Calculated properties

fluorite CaF₂, substitutional sodium impurity at the calcium site neighboring a substitutional sodium impurity at the calcium site; HSE06 hybrid DFT (remark: shallow levels aren't counted); max. stable charge state: 1 e; most negative thermodynamically stable charge state: -2 e